First-principles data

Crystal & Space group & Method & Single-axis rms displacement u_rms (Ca, 0 K) [angstrom] & Single-axis rms displacement u_rms (Nb, 0 K) [angstrom] & Single-axis rms displacement u_rms (O, 0 K) [angstrom] \\
\hline
CaNb2O4 & Pbcm & DFT (r2SCAN) & 0.046 & 0.028 & 0.050 \\